Computed values

fluorinated rutile GeO2 (110) facet (initially 5.6 bridging and 5.6 terminal F/nm²) at a surface uptake of 0.9 HF/nm², A = 1.07 nm² per surface cell by r²SCAN+rVV10 (remark: from a provisional projection; sensitive to the slab's thickness) => mean F-H ICOHP (added F bonded to 1 H) -9.38 eV, mean F-H bond order ICOBI (added F bonded to 1 H) 0.69